{"compound": "bare W(110) surface", "system": "reaction [C3H2N2]H* + Hf(NMe2)4 → [C3H2N2]Hf(NMe2)3* + HNMe2 (Hf(NMe2)4 = tetrakis(dimethylamido)hafnium) at a full inhibitor layer of imidazole (bound by imidazole → C3H3N2* + ½ H2; 6.1 per nm²), less one molecule per cell,, 1.48 nm² supercell, gas pressure 10 Pa", "method": "transition-state theory on optB88-vdW//r2SCAN+rVV10", "remark": "not checked against measurements; with estimated vibrations", "Arrhenius activation energy of the reaction from the adsorbed state (250 °C) [eV]": 1.24, "log10 of the rate constant of the reaction from the adsorbed state in s⁻¹ (250 °C)": -3.5, "log10 of the reverse rate constant in s⁻¹ (250 °C)": 9.2, "log10 of the reaction probability per collision (250 °C)": -11.3}
{"compound": "pristine TiN(100)", "system": "reaction [C4H9S]* + CCTBA → [C4H9S]Co2(CO)5(C6H10)* + CO (CCTBA = dicobalt hexacarbonyl tert-butylacetylene) at a full inhibitor layer of butanethiol (bound by BuSH → C4H9S* + ½ H2; 5.6 per nm²), 1.78 nm² supercell, gas pressure 10 Pa", "method": "transition-state theory on rev-vdW-DF2//r2SCAN+rVV10", "remark": "not checked against measurements; from a constrained structure, not a true saddle; its electronic state is in doubt; the reference layer relaxed to a lower form; with estimated vibrations", "Arrhenius activation energy of the reaction from the adsorbed state (250 °C) [eV]": 6.59, "log10 of the rate constant of the reaction from the adsorbed state in s⁻¹ (250 °C)": -50.6}
{"compound": "clean CoSi2(111) surface with Si-Co-Si trilayer termination", "system": "reaction aniline → NHPh* + H* (by N-H scission), 1.10 nm² surface unit cell", "method": "r2SCAN+rVV10", "Bader charge of the reacting Co atom at the transition state [e]": -1.08, "Bader charge of the reacting N atom at the transition state [e]": -1.42, "Bader charge of the reacting H atom at the transition state [e]": 0.14}
{"compound": "bare Mo(110) surface", "system": "reaction C3H8N* + H2 → NMe3 + H* at a full inhibitor layer of trimethylamine (bound by NMe3 → C3H8N* + ½ H2; 3.3 per nm²), 1.54 nm² surface unit cell", "method": "RPBE//r2SCAN+rVV10", "remark": "r2SCAN+rVV10 missed its lab check on layers' densities and losses; the saddle may be that of another motion", "activation barrier (from the adsorbed state) [eV]": 0.45, "transition-state energy (relative to the separated reactants) [eV]": 0.47, "largest barrier from a minimum on the path itself [eV]": 1.56}
{"compound": "bare Ru(10-10) surface", "system": "reaction Hf(NMe2)4 → C8H23HfN4* + H* (by C-H scission; Hf(NMe2)4 = tetrakis(dimethylamido)hafnium), 0.92 nm² supercell, gas pressure 10 Pa", "method": "transition-state theory on r2SCAN+rVV10", "remark": "this method missed its lab check on sticking probabilities; crowded by its periodic images; its electronic state is in doubt; r2SCAN+rVV10's magnetism here may be an artefact", "Arrhenius activation energy of the reaction from the adsorbed state (250 °C) [eV]": 0.20, "log10 of the prefactor of the reaction from the adsorbed state in s⁻¹ (250 °C)": 12.9, "log10 of the rate constant of the reaction from the adsorbed state in s⁻¹ (250 °C)": 11.1, "log10 of the reverse rate constant in s⁻¹ (250 °C)": 5.6, "log10 of the reaction probability per collision (250 °C)": 0.0}
{"compound": "Cu2O(100) with bridging OH at an areal density of 5.6/nm², standing in for copper's native oxide", "system": "reaction O-[C6H11]* + Ru(EtCp)2 → O-Ru(EtCp)* + [C6H11]EtCp (Ru(EtCp)2 = bis(ethylcyclopentadienyl)ruthenium) at a full inhibitor layer of 3-hexyne (bound by hexyne + H* → C6H11*; 2.8 per nm²), less one molecule per cell,, 1.43 nm² supercell, gas pressure 10 Pa", "method": "transition-state theory on rev-vdW-DF2//r2SCAN+rVV10", "remark": "not checked against measurements; from a constrained structure, not a true saddle; with estimated vibrations", "log10 of the rate constant of the reaction from the adsorbed state in s⁻¹ (250 °C)": -23.5}
{"compound": "Si(100)-(2×1), with one H on each dimer atom, carrying the product of Si-H* + Ru(EtCp)(dmpd) → Si-Ru(EtCp)* + Hdmpd", "system": "H2 adsorbed, 1.18 nm² surface unit cell", "method": "rev-vdW-DF2//r2SCAN+rVV10", "remark": "not checked against measurements; the reference surface relaxed to a lower form", "molecular adsorption energy (negative if bound) [eV]": -0.27}
{"compound": "amorphous HfO2 with 6.7 OH/nm²", "system": "reaction Hf(NMe2)4 → HfC8H24N4(H)* (in which the surface's O-H bond parts, with what it took from the surface in brackets; Hf(NMe2)4 = tetrakis(dimethylamido)hafnium) at a full inhibitor layer of pinacolborane (bound by HBpin + H* → BC6H12O2* + H2; 3.3 per nm²), 1.19 nm² surface unit cell", "method": "r2SCAN+rVV10", "remark": "one patch of a glass that a learned potential made", "reacting N-H distance at the transition state [Å]": 1.30, "reacting O-H distance at the transition state [Å]": 1.34}
{"compound": "amorphous MoO3 with 4.1 OH per nm² (a model of molybdenum's native oxide), carrying the product of Ru(PhEt)(Et-chd) → Ru(PhEt)* + Et-chd", "system": "reaction Ru(PhEt)* + H2 → Ru(H2)* + PhEt, 1.46 nm² cell, gas at 10 Pa", "method": "transition-state theory on HSE06-D3(BJ)//r2SCAN+rVV10", "remark": "not checked against measurements; a lower path may exist; from a constrained structure, not a true saddle; its electronic state is in doubt; one patch of a glass that a learned potential made; the precursor's own reaction is doubtful; with estimated vibrations", "log10 of the reaction probability per collision (250 °C)": -7.3}
{"compound": "hydroxylated m-ZrO2(-111) surface (4.5 bridging OH/nm²)", "system": "reaction O-H* + Zr(NMe2)4 → O-Zr(NMe2)3* + HNMe2 (Zr(NMe2)4 = tetrakis(dimethylamido)zirconium) at a full inhibitor layer of butanethiol (bound by BuSH + OH* → C4H9S* + H2O; 3.0 per nm²), less one molecule per cell,, 1.33 nm² supercell, gas pressure 10 Pa", "method": "transition-state theory on r2SCAN+rVV10", "remark": "not checked against measurements; an unconfirmed saddle; other bonds change too; with estimated vibrations", "Arrhenius activation energy of the reaction from the adsorbed state (250 °C) [eV]": 0.38, "log10 of the prefactor of the reaction from the adsorbed state in s⁻¹ (250 °C)": 13.1, "log10 of the rate constant of the reaction from the adsorbed state in s⁻¹ (250 °C)": 9.4, "log10 of the reverse rate constant in s⁻¹ (250 °C)": 10.7, "log10 of the reaction probability per collision (250 °C)": -1.8}
{"compound": "amorphous SiO2 with 4.1 OH/nm²", "system": "reaction [C7H5O2]* + Ru(tmm)(CO)3 → [C7H5O2]Ru(tmm)(CO)2* + CO (Ru(tmm)(CO)3 = tricarbonyl(trimethylenemethane)ruthenium) at a full inhibitor layer of benzoic acid (bound by PhCOOH + OH* → C7H5O2* + H2O; 3.4 per nm²), less one molecule per cell,, 1.45 nm² surface unit cell", "method": "HSE06-D3(BJ)//r2SCAN+rVV10", "remark": "not checked against measurements; an unconfirmed saddle; one patch of a glass that a learned potential made; the slab has a lower form", "transition-state energy (relative to the separated reactants) [eV]": 0.98, "activation barrier (from the adsorbed state) [eV]": 1.85}
{"compound": "rutile SnO2(110) terminated by 4.7 terminal and 4.7 bridging OH groups per nm²", "system": "reaction O-[C3H9Si]* + MoO2Cl2 → O-MoO2Cl* + [C3H9Si]Cl at a full inhibitor layer of (dimethylamino)trimethylsilane (bound by SiMe3(NMe2) + H* → SiC3H9* + C2H7N; 2.3 per nm²), 1.29 nm² supercell, gas pressure 10 Pa", "method": "transition-state theory on HSE06-D3(BJ)//r2SCAN+rVV10", "remark": "not checked against measurements; an unconfirmed saddle; sensitive to the slab's thickness; with estimated vibrations", "log10 of the rate constant of the reaction from the adsorbed state in s⁻¹ (400 °C)": -4.2}